Q: What does RPBE ΔSCF on r2SCAN+rVV10 geometries give for a surface Mo atom (bonded to H and 10 Mo, and to C and Hf of the adsorbate; 0.1 Å above the adsorbate-free surface's top heavy atom; one of 2 alike) beside reacted HfCp2Cl2 (split into C10H9ClHf (on Mo), H (on Mo) and Cl (on Mo)) on bare Mo(110) (coverage 0.89 per nm²) (remark: its lab check passed, but had no case like this; other products may be lower)?
A: The Mo 3d5/2 core-electron binding energy (CEBE) from E<sub>F</sub> on a scale anchored to one measured line is 227.78 eV and the Mo 3d5/2 binding energy shift relative to the substrate peak is -0.12 eV.